Simulation summary

formula; system; method; remark; vertical ionization energy [eV]; adiabatic ionization energy [eV]; vertical electron affinity [eV]; adiabatic electron affinity [eV]; anion vertical detachment energy [eV]
gaseous SrS; name: strontium monosulfide; B2GP-PLYP-D3(BJ)//ωB97X-D3(BJ); not checked against measurements; 6.63; 6.39; 1.04; 1.14; 1.15